Formula, Symmetry, Method, Theoretical band gap [eV], measured
NbCo₃Pd₄, "P4/mmm, no. 123", r2SCAN, 0.0, -
Na₂MnCl₄, "Pbam, no. 55", r2SCAN+U, 4.4, -
Li₄MgWO₆, "C2, no. 5", r2SCANh, 4.7, -
ZrGeTe₃, "Pnma, no. 62", r2SCAN+D4, 0.2, -
Cs₂KYBr₆, "P4₂/m, no. 84", HSE06, 5.3, -
Rb₃VO₄, "I4̄2m, no. 121", HSE06, 5.0, -
CsSnCl3, R3m, HSE06, 1.7, CsSnCl3 (phase not stated): optical gap 2.88 eV (optical transmission)
Ag₂Mg₂TeO₆, "C2/m, no. 12", DD-r2SCANH with spin-orbit coupling, 3.8, -